Calculated properties

La4BC4N (space group Pm)
functional: GGA-PBE
density: 6.24 g/cm³
E_compound − E_competing phases: 59 meV/atom
atomisation energy per atom: 6.39 eV atom⁻¹
density of states at the Fermi level: 0.39 per eV per atom

Y4SiAs2Br (space group I4/mmm)
functional: r²SCAN
density: 5.14 g/cm³
E_compound − E_competing phases: 34 meV/atom
density of states at the Fermi level: 0.22 per eV per atom

BaPtS6 (space group R-3)
functional: r²SCAN
density: 4.97 g/cm³
E_compound − E_competing phases: 22 meV/atom
atomisation energy per atom: 3.97 eV atom⁻¹

MgTeCl6 (space group R3)
functional: r²SCAN+rVV10
density: 2.89 g/cm³
E_compound − E_competing phases: 27 meV/atom
atomisation energy per atom: 2.83 eV atom⁻¹

Rb2AgVSe4 (space group Fddd)
functional: r²SCAN+rVV10
density: 4.45 g/cm³
E_compound − E_competing phases: -27 meV/atom
atomisation energy per atom: 3.58 eV atom⁻¹

IrNbSi (space group Pnma)
functional: r²SCAN
density: 11.72 g/cm³
E_compound − E_competing phases: -209 meV/atom
atomisation energy per atom: 7.01 eV atom⁻¹
density of states at the Fermi level: 0.19 per eV per atom

CoLaH6 (space group R-3m)
functional: r²SCAN
density: 4.79 g/cm³
E_compound − E_competing phases: 97 meV/atom
atomisation energy per atom: 3.21 eV atom⁻¹

tantalum digermanide (TaGe2) (space group Cmcm)
functional: r²SCAN+rVV10
density: 10.94 g/cm³
E_compound − E_competing phases: 216 meV/atom
atomisation energy per atom: 5.51 eV atom⁻¹
density of states at the Fermi level: 0.44 per eV per atom
observed: TaGe2 (CrSi2 type, P6222): density = 11.392 g/cm³ (X-ray density)